Computed values

| Compound | Symmetry | System | Method | Remark | Result |
|---|---|---|---|---|---|
| monoclinic HfO2 | P21/c | Ti on Hf's site next to a vacancy of Hf, in the lowest form on its migration path | r2SCAN meta-GGA | a rival form or path lies close; not checked against measurements | lowest principal value of the elastic dipole (positive if it expands the crystal) (charge -4, Fermi level at the valence band top) -1.0 eV; middle principal value of the elastic dipole (positive if it expands the crystal) (charge -4, Fermi level at the valence band top) 3.9 eV; highest principal value of the elastic dipole (positive if it expands the crystal) (charge -4, Fermi level at the valence band top) 19.2 eV |
| beta-Ga2O3 | C2/m | Hg on Ga's site, in its lowest form at each charge | DD-r2SCAN | the supercell may bias an open shell's anisotropy; not checked against measurements | lowest principal value of the elastic dipole (positive if it expands the crystal) (charge 0) 10.8 eV; middle principal value of the elastic dipole (positive if it expands the crystal) (charge 0) 12.2 eV; highest principal value of the elastic dipole (positive if it expands the crystal) (charge 0) 18.8 eV |
| bixbyite In2O3 | Ia-3 | Ca on In's site, in its lowest form at each charge | DD-r2SCAN | not checked against measurements | lowest principal value of the elastic dipole (positive if it expands the crystal) (charge -1, Fermi level at the valence band top) 5.9 eV; middle principal value of the elastic dipole (positive if it expands the crystal) (charge -1, Fermi level at the valence band top) 6.8 eV; highest principal value of the elastic dipole (positive if it expands the crystal) (charge -1, Fermi level at the valence band top) 6.8 eV |
| 4H-SiC | P63mc | B on C's site next to P on C's site, in its lowest form at each charge | DD-r2SCAN | not checked against measurements | lowest principal value of the elastic dipole (positive if it expands the crystal) (charge +1, Fermi level at the valence band top) 16.3 eV; middle principal value of the elastic dipole (positive if it expands the crystal) (charge +1, Fermi level at the valence band top) 24.7 eV; highest principal value of the elastic dipole (positive if it expands the crystal) (charge +1, Fermi level at the valence band top) 29.0 eV |
| InGaZnO₄ | P2/m | substitutional Cr impurity at the Ga site, cation-ordered supercell, global-minimum configuration found per charge state | r2SCAN meta-GGA | the supercell may bias an open shell's anisotropy; not checked against measurements | lowest principal value of the elastic dipole (positive if it expands the crystal) (charge +1, Fermi level at the valence band top) -1.5 eV; middle principal value of the elastic dipole (positive if it expands the crystal) (charge +1, Fermi level at the valence band top) 0.0 eV; highest principal value of the elastic dipole (positive if it expands the crystal) (charge +1, Fermi level at the valence band top) 3.6 eV |
| m-ZrO₂ | - | substitutional Mg impurity at the Zr site, lowest-energy structure taken separately for each charge | r2SCAN meta-GGA | not checked against measurements | lowest principal value of the elastic dipole (positive if it expands the crystal) (charge 0) -6.2 eV; middle principal value of the elastic dipole (positive if it expands the crystal) (charge 0) -0.8 eV; highest principal value of the elastic dipole (positive if it expands the crystal) (charge 0) 5.2 eV |
| Si | - | interstitial C atom, lowest-energy structure taken separately for each charge | DD-r2SCAN | - | lowest principal value of the elastic dipole (positive if it expands the crystal) (charge 0) -5.0 eV; middle principal value of the elastic dipole (positive if it expands the crystal) (charge 0) 4.2 eV; highest principal value of the elastic dipole (positive if it expands the crystal) (charge 0) 15.4 eV |
| Ge | - | Ta substitutional, lowest-energy structure taken separately for each charge | r2SCAN meta-GGA | - | lowest principal value of the elastic dipole (positive if it expands the crystal) (charge 0) 2.6 eV; middle principal value of the elastic dipole (positive if it expands the crystal) (charge 0) 4.4 eV; highest principal value of the elastic dipole (positive if it expands the crystal) (charge 0) 5.6 eV |
| GaN | - | interstitial Mg atom, lowest-energy state along the hop path | r2SCAN meta-GGA | a rival form or path lies close; not checked against measurements | lowest principal value of the elastic dipole (positive if it expands the crystal) (charge +2, Fermi level at the valence band top) 7.6 eV; middle principal value of the elastic dipole (positive if it expands the crystal) (charge +2, Fermi level at the valence band top) 17.4 eV; highest principal value of the elastic dipole (positive if it expands the crystal) (charge +2, Fermi level at the valence band top) 17.4 eV |
| α-quartz SiO2 | P3221 | C on Si's site next to F on O's site, in its lowest form at each charge | DD-r2SCAN | depends on the cell's size; not checked against measurements | lowest principal value of the elastic dipole (positive if it expands the crystal) (charge -1, Fermi level at the valence band top) -17.8 eV; middle principal value of the elastic dipole (positive if it expands the crystal) (charge -1, Fermi level at the valence band top) -6.6 eV; highest principal value of the elastic dipole (positive if it expands the crystal) (charge -1, Fermi level at the valence band top) 1.6 eV |
| CuAu-I ordered InGaAs₂ | P-4m2 | substitutional Si impurity at the Ga site, ordered phase of the alloy, minimum-energy defect configuration at each q | r2SCAN meta-GGA | not checked against measurements | lowest principal value of the elastic dipole (positive if it expands the crystal) (charge +1, Fermi level at the valence band top) -2.1 eV; middle principal value of the elastic dipole (positive if it expands the crystal) (charge +1, Fermi level at the valence band top) 0.0 eV; highest principal value of the elastic dipole (positive if it expands the crystal) (charge +1, Fermi level at the valence band top) 0.0 eV |
| AlN | - | substitutional Pd impurity at the Al site, lowest-energy structure taken separately for each charge | HSE06 hybrid DFT | not checked against measurements | lowest principal value of the elastic dipole (positive if it expands the crystal) (charge +1, Fermi level at the valence band top) 6.7 eV; middle principal value of the elastic dipole (positive if it expands the crystal) (charge +1, Fermi level at the valence band top) 6.9 eV; highest principal value of the elastic dipole (positive if it expands the crystal) (charge +1, Fermi level at the valence band top) 6.9 eV |